DFT results

Formula  Symmetry  System  Theory  Remark  Result
aqueous [MoO3(C2H3O2)2(H2O)]²⁻  -  octahedral, singlet, ligand bound by 2 carboxyl O; ligand, in any protonation state: acetate  B3LYP-D4/C-PCM with 12 explicit outer waters  -  mean bond length from Mo to the ligand's carboxyl O 2.217 Å; mean bond length from Mo to oxo 1.747 Å; mean bond length from Mo to water 2.281 Å; number of hydrogen bonds donated to the outer waters 0.00; number of hydrogen bonds accepted from the outer waters 10
TiSi2 (111) surface  #70  outer planes as cut: Si/Si/Si/Si at depths of 0.0/0.9/1.2/2.2 Å, axes: 4.8 × 8.3 × 8.5 Å  RPBE//rev-vdW-DF2  not checked against measurements  surface energy (at mid-range chemical potentials) 1.69 J/m²
SiO2(101) (α-cristobalite, single SiOH: 4.9 nm⁻²)  -  C atom (in a molecule with no bond to the surface; bonded to 2 H and 2 C; one of 2 alike) of intact adsorbed 3-hexyne, adsorbed at a surface density of 0.61 × 10¹⁴ per cm²  r²SCAN ΔSCF on r²SCAN+rVV10 geometries  not checked against measurements  core-level C 1s binding-energy shift (relative to C bonded to 2 H and 2 C in gaseous hexyne) -0.31 eV; initial-state part of the C 1s shift (relative to C bonded to 2 H and 2 C in gaseous hexyne) 0.39 eV; final-state (screening) part of the C 1s shift (relative to C bonded to 2 H and 2 C in gaseous hexyne) -0.70 eV
an isolated pair of neutral Ge and Y atoms  -  lowest electronic state found, relative to the separate atoms  scalar-relativistic LDA  not checked against measurements  interaction energy (0.7 Å apart) 601.1 eV; interaction energy (0.8 Å apart) 358.2 eV; interaction energy (0.9 Å apart) 225.3 eV; interaction energy (1 Å apart) 146.1 eV; interaction energy (1.1 Å apart) 95.80 eV; interaction energy (1.2 Å apart) 62.83 eV
clean Mo(110)  -  surface Mo atom (bonded to 10 Mo, and to O and Si of the adsorbate; 0.1 Å above the adsorbate-free surface's top heavy atom) beside intact adsorbed Si(OEt)4, adsorbed at a surface density of 0.89 × 10¹⁴ per cm²  r²SCAN ΔSCF on r²SCAN+rVV10 geometries  its lab check passed, but had no case like this; partly dissociated, with a bond stretched by over 18%  core-level Mo 3d5/2 binding energy (from the Fermi level, calibrated to one measured line) 227.78 eV; core-level Mo 3d5/2 binding-energy shift (relative to the substrate's own line) -0.11 eV; initial-state part of the Mo 3d5/2 shift (relative to the substrate's own line) -0.04 eV; final-state (screening) part of the Mo 3d5/2 shift (relative to the substrate's own line) -0.07 eV
Y(OH)2(H2O)–OY(OH)2(H2O) + H2O (aqueous Y–O cleavage, Y2O3 cluster model)  -  hydrolytic cleavage in neat water with 3 additional explicit waters  LC-ωPBE-D3(BJ)/SMD//B3LYP-D4  this method missed its lab check; in ωB97M-V/SMD it lies below a neighboring minimum, so is no barrier from that side; includes the metal's uptake of water; the metal may hold too few waters; forms with a further bridge, which can be much lower, were left out  Gibbs energy of the transition state relative to the separated reactants (Y-O breaks, 25 °C) -6.8 kJ/mol
CdTe (111) surface  #216  18.9 Å slab, relaxed in the 1×1 cell, cut between atomic planes 2.84 Å apart, with Cd outermost on one side and Te on the other, on the side cut with Cd outermost, for the outermost Te atom  r²SCAN  may depend on the slab's thickness  outward displacement from the bulk site 0.23 Å; lateral displacement from the bulk site 0.10 Å; Bader charge -0.52 e; shortest Te-Cd distance 2.775 Å
(0001)-oriented GaN with −3.0% in-plane lattice strain and an otherwise H-covered surface  -  reaction NH2* + H* → NH3(g) (recombinative desorption) at two neighbouring top atoms (Ga-NH2 and Ga-H), three out of four top-layer atoms carry H, 0.99 nm² simulation cell  r²SCAN+rVV10  the surface rearranged as it relaxed  Bader charge of the reacting H atom at the transition state 0.13 e; Bader charge of the reacting N atom at the transition state -1.21 e
substitutional P atom in the top layer of Cu(100)  -  -  rev-vdW-DF2  this method missed its lab check on pure metals  substitution energy (P taken from gaseous PH3 minus 3/2 H2, Cu returned to solid Cu) -0.92 eV; segregation energy (from the like site 5.4 Å deep, negative if this site is favored) -0.70 eV
parallel-plate capacitor of wurtzite-type Al0.67Sc0.33N(0001) with both Pt(111) plates grounded  -  8 cation planes thick, ordered alloy with zigzag chains of the rarer cation, fcc Pt strained to fit the film, single domain, with 1 N added for each outermost cation at its top interface, polarized away from the top interface  RPBE on r²SCAN+rVV10 geometries  the same calculation in HSE06 missed its lab check; an interface reacted  electron barrier (interface that the polarization points away from) 2.01 eV; electron barrier (interface that the polarization points toward) 1.89 eV; hole barrier (interface that the polarization points away from) 0.92 eV; hole barrier (interface that the polarization points toward) 1.04 eV
polar o-ZrO2 co-doped on the cation sublattice with Gd (12.5%) and Ta (12.5%)  -  fully relaxed, single Zr24Gd4Ta4O64 SQS  PBEsol  not checked against measurements  mean optical permittivity 5.51
beta-Ga2O3  C2/m  S on O's site next to a vacancy of O, charge 0, on the O site with 3 Ga at 1.84 to 1.94 Å, atom: O with 3 Ga at 1.84 to 1.96 Å, 2.8 Å from the defect  PBEsol ΔSCF on r²SCAN geometries  such values missed their lab check  core-level O 1s binding-energy shift (relative to the same site in the perfect crystal) 0.16 eV; core-level O 1s binding-energy shift (relative to the mean over O's sites in the perfect crystal) -0.06 eV
C2H3O3⁻ in aqueous solution  -  singlet, protonated at alcohol O; ligand, in any protonation state: glycolate  ωB97M-V/SMD//B3LYP-D4 with 12 explicit outer waters  -  mean total intrinsic atomic orbital charge on the outer waters -0.33 e
AuCu3-type LaSn3  -  r2SCAN-optimized geometry  LAK + Boltzmann transport with a constant mean free path  the same calculation in r2SCAN missed its lab check  ordinary weak-field Hall coefficient at 295 K (negative if electron-like) -0.824 ×10⁻¹⁰ m³/C
HCOOH on O-terminated TiN(111), with 1 ML O in the next-layer N sites and 1/3 of the O atoms capped by H  -  molecularly adsorbed at 1.08 per nm²  r²SCAN+rVV10  an idealized termination  net Bader charge on the adsorbate -0.02 e; work function change on adsorption 0.19 eV
Al–Br bond cleavage in Al(CH3CH(CH2)CH3)Br* to give Al(CH3CH(CH2)CH3)* and Br* on Al-terminated Al3Ti(110)  -  -  rev-vdW-DF2  this method puts whole depositions too far uphill  reaction energy (each species adsorbed separately) 0.20 eV
single Ag atom on suspended single-layer 1H-TaS2 with one V_S in the top face  -  -  rev-vdW-DF2  the same calculation in r2SCAN+rVV10 missed its lab check  binding energy (at its deepest site, against the free atom, positive if bound) 2.55 eV; energy relative to the free atom (at the transition state for passing through) 1.30 eV; energy relative to bulk Ag (at its deepest site) 0.21 eV; energy relative to bulk Ag (at the transition state for passing through) 4.06 eV; energy relative to an adatom on the pristine sheet (at its deepest site) -0.53 eV; energy relative to an adatom on the pristine sheet (at the transition state for passing through) 3.33 eV
silicon (100) surface, 2×1 dimer reconstruction, with one hydrogen atom on each dimer atom  -  reaction Si-H* + Mo(MeCp)(CO)2(NO) → Si-Mo(CO)2(NO)* + MeCpH (Mo(MeCp)(CO)2(NO) = dicarbonyl(methylcyclopentadienyl)(nitrosyl)molybdenum), 1.18 nm² supercell, gas pressure 10 Pa  transition-state theory on optB88-vdW//r²SCAN+rVV10  r2SCAN+rVV10 missed its lab check on sticking probabilities; with estimated vibrations  log10 of the net rate per site in s⁻¹, ignoring competing reactions (150 °C) -17.9; log10 of the net rate per site in s⁻¹, ignoring competing reactions (250 °C) -14.7; log10 of the net rate per site in s⁻¹, ignoring competing reactions (350 °C) -12.5; log10 of the net rate per site in s⁻¹, ignoring competing reactions (450 °C) -10.9
a rearranged form of bare monoclinic HfO2(001), after replacing 11.4 O per nm² by 2 F each  -  1.05 nm² cell  r²SCAN+rVV10  a rebuilt layer, which a real surface needn't reach  mean Bader charge before the modification (surface Hf bonded to 2 F of the added atoms) 2.72 e; mean Bader charge after the modification (surface Hf bonded to 2 F of the added atoms) 2.77 e; mean length of the intact back bonds to O before the modification (surface Hf bonded to 2 F of the added atoms) 2.141 Å; mean length of the intact back bonds to O after the modification (surface Hf bonded to 2 F of the added atoms) 2.123 Å
wurtzite BeO  #186  Ru on the Be site  HSE06  a charge may not be stable; a further charge may be stable; the carriers may be the host's own  highest stable charge 3 e
gas-phase reaction Sc(SMe)3 → Sc(SMe)2 + SMe  -  -  CCSD(T)//PBE0-D3(BJ)  not checked against measurements  bond dissociation enthalpy at 298 K 372.1 kJ/mol
isolated neutral Li–Sc atom pair  -  lowest state identified, atoms colliding head-on, vs. initial relative kinetic energy  scalar-relativistic r²SCAN  not checked against measurements  distance of closest approach (at 1000 eV) 0.2512 Å; distance of closest approach (at 3000 eV) 0.1353 Å
isolated neutral Li–Al atom pair  -  lowest state identified, atoms colliding head-on, vs. initial relative kinetic energy  scalar-relativistic ωB97M-V  not checked against measurements  distance of closest approach (at 1 eV) 1.808 Å; distance of closest approach (at 3 eV) 1.536 Å; distance of closest approach (at 10 eV) 1.148 Å; distance of closest approach (at 30 eV) 0.833 Å; distance of closest approach (at 100 eV) 0.577 Å; distance of closest approach (at 300 eV) 0.374 Å
surface reaction WCl6* + SiI3* ⟶ WCl5* + SiClI3* on the Si-terminated tetragonal WSi2(112) slab  -  -  RPBE//rev-vdW-DF2  this method puts whole depositions too far uphill; an adsorbate has partly split  reaction energy (each species adsorbed separately) 0.33 eV
interstitial F in a-InGaZnO4 cooled at a rate of 3 K ps⁻¹  -  at a site where it rests at charge -1 as a fluoride ion, with F bonded to Zn at 2.09 Å, Ga at 2.13 Å, In at 2.32 Å, Fermi level at the conduction band minimum, against ½F2  r²SCAN  a learned potential made the glass; not checked against measurements; one site in one model  formation energy (charge -1) -3.03 eV
isolated neutral Na–In atom pair  -  lowest state identified, atoms colliding head-on, vs. initial relative kinetic energy  scalar-relativistic LDA  not checked against measurements  distance of closest approach (at 1 eV) 2.101 Å; distance of closest approach (at 3 eV) 1.871 Å; distance of closest approach (at 10 eV) 1.539 Å; distance of closest approach (at 30 eV) 1.258 Å; distance of closest approach (at 100 eV) 0.987 Å; distance of closest approach (at 300 eV) 0.739 Å
polar o-HfO2 co-doped on the cation sublattice with Y (12.5%) and Nb (12.5%)  -  zero stress, one Hf24Y4Nb4O64 SQS supercell, best unconstrained minimum-energy path found for switching 32 f.u.  PBEsol  not checked against measurements  switching barrier 35.0 meV per formula unit
monoclinic (P21/c) Hf0.5Zr0.5O2 with La on 6.25% of the cation sites and compensating vacancies on 1.56% of the O sites  -  clamped to the polar phase's (111) plane at 0% biaxial strain, in its own lowest orientation, one quasi-random Hf15Zr15La2O63 cell  HSE06 on r²SCAN+rVV10 geometries  not checked against measurements; the monoclinic phase is strongly distorted  highest filled level relative to the polar Pca21 film's (aligned at the anions) -0.02 eV; lowest empty level relative to the polar Pca21 film's (aligned at the anions) -0.06 eV
4H-SiC  #186  Mo interstitial defect, net spin moment: 1 μB for charge +1, 0 μB for charge 0  DD-r²SCAN  such barriers missed their lab check, and real ones can be far lower  classical capture barrier from the configuration-coordinate curves (electron capture at charge +1) 1.19 eV; Marcus capture barrier (electron capture at charge +1) 0.65 eV; Marcus capture barrier (hole capture at charge 0) 1.79 eV
a Si vacancy near the interface of SiO2 on Si0.75Ge0.25(001) strained to Si  -  2.0 Å into the Si0.75Ge0.25 from interface 2, at a site bonded to 4 Si  HISS  one site in one model; one charge is only metastable; a nearby site is lower; a lower state of another sort isn't counted; the defect moves or rebonds away from this site; includes a wider rearrangement of the stack; the carrier is trapped on other atoms nearby; not converged with the cell's size; the same calculation in HSE06 missed its lab check  transition level above valence band of Si0.75Ge0.25 (+1/0) -1.24 eV
gaseous Ni(CO)2(PH3)  -  name: dicarbonyl(phosphine)nickel  r²SCAN-D4//ωB97X-D3(BJ)  not checked against measurements; the double hybrid and the other functionals disagree  vertical ionization energy 8.17 eV; adiabatic ionization energy 7.78 eV; vertical electron affinity 0.63 eV
hydroxylated monoclinic ZrO2(-111) with 4.5 bridging OH nm⁻²  -  reaction O-H* + HfCl4 → O-HfCl3* + HCl at a full inhibitor layer of bis(dimethylamino)dimethylsilane (bound by SiMe2(NMe2)2 + H* → SiC4H12N* + C2H7N; 2.3 per nm²), 1.33 nm² supercell, gas pressure 10 Pa  transition-state theory on HSE06-D3(BJ)//r²SCAN+rVV10  not checked against measurements; a higher saddle may lie on the way; from a constrained structure, not a true saddle; the reference layer relaxed to a lower form; the true top may be higher; with estimated vibrations  Arrhenius activation energy of the reaction from the adsorbed state (250 °C) 2.59 eV; log10 of the rate constant of the reaction from the adsorbed state in s⁻¹ (250 °C) -12.7; log10 of the reaction probability per collision (250 °C) -25.6